First-principles data

Q: What does RPBE give for Sn on the In site (Sn<sub>In</sub>) in CuInF<sub>4</sub> (copper indium fluoride) [No. 12] (1-in-5 replacement) (remark: doubtful: it includes the strain energy of another functional's geometry)?
A: The energy of substitution is -0.09 eV.

Task: estimate the PBE result for LaAu3SiAl [P2/m].
Answer: cell volume per atom 20.1 A^3/atom

Task: estimate the r2SCAN result for the (100) surface of LaIrSi3 [I4mm] (8.6 Å film) (remark: doubtful: it includes the strain energy of another functional's geometry).
Answer: surface formation energy 1.32 J/m^2

Q: What does PBE give for a (010)-oriented surface of Co-Cu compound Co<sub>9</sub>Cu [No. 38] (t<sub>film</sub> = 6.3 Å)?
A: The work function is 4.49 eV.

Task: estimate the r2SCAN result for a neutral Ti interstitial (Ti<sub>i</sub>) in O<sub>4</sub>SiTi [No. 119] (-1.5% biaxial strain in the (001) plane of the ordered structure, 24-atom supercell).
Answer: total magnetic moment per cell 2 μB and largest local magnetic moment (spin contribution) 1.609 μB

Task: estimate the r2SCAN result for a (10-10)-oriented surface of Mg<sub>2</sub>SnS<sub>3</sub> (magnesium tin sulfide) [No. 164] (t<sub>film</sub> = 13.1 Å).
Answer: calculated smallest valence-to-conduction band gap at the same k-point 1.382 eV

Q: What does WC give for a (11-20)-oriented surface of α-NiS [No. 194] (t<sub>film</sub> = 8.5 Å) (remark: doubtful: it includes the strain energy of another functional's geometry)?
A: The surface formation energy is 0.64 J/m^2.

Task: estimate the PET-MAD-S 1.6 (machine-learned potential) result for a neutral Mo vacancy in MoNbS4 [P-6m2] (under -1.2% of biaxial strain in the (0001) plane, 24-atom cell, from the pure elements) (remark: doubtful: it includes the strain energy of another functional's geometry).
Answer: energy of formation 6.52 eV